At the PBEsol level, KTiPBr(112̄0) surface in R3m (d_slab = 7.5 Å) (remark: doubtful: the cells may differ in a second way, such as a distortion that only some of them made, so their differences needn't come from the stated change) shows a net magnetic moment of 0.00 μB per atom. At the PBE+D3(BJ) level, a sheet of Mg3CuCl8 in P2/m (1 layer) shows a net magnetic moment of 0.08 μB per atom. At the PBEsol level, a (001) slab of Ba₂CuO₃ (roughly 13 angstroms thick, using the ordered phase's crystallographic axes, outermost barium atoms replaced by strontium) shows a net magnetic moment of 0.02 μB per atom. At the r²SCAN level, ThCo₂Si₂ in I4/mmm shows a net magnetic moment of 0.25 μB per atom. According to WC, FeNiZnSn(110) surface in P4mm (d_slab = 4.3 Å) has a net magnetic moment of 0.67 μB per atom. At the PBE level, HfTiZrNbO8 in P2 shows a net magnetic moment of 0.06 μB per atom. At the PBEsol level, the (100) surface of CsMnP in P4/nmm (5.7 Å film) shows a net magnetic moment of 0.83 μB per atom. At the PBE level, MnCu5 in P2/m shows a net magnetic moment of 0.60 μB per atom. At the WC level, Sr₂CoMnO₅ in P4/mmm shows a net magnetic moment of 0.62 μB per atom. At the r²SCAN level, Zr₃RuW₂Si₃ in Amm2 shows a net magnetic moment of 0.02 μB per atom. According to LDA (VWN), Fe₂RhCo(001) surface in Cmcm (d_slab = 8.3 Å) has a net magnetic moment of 2.14 μB per atom. According to r²SCAN, a two-dimensional crystal of trigonal iron thiogallate (2-layer) has a net magnetic moment of 0.57 μB per atom.